We ran RPBE//rev-vdW-DF2 on the dissociation of adsorbed Al(CH₃)F into adsorbed AlF and CH₃ on the Al-terminated RuAl(100) surface (remark: this method puts whole depositions too far uphill) and found that its reaction energy for separately adsorbed reactants and products is 0.41 eV.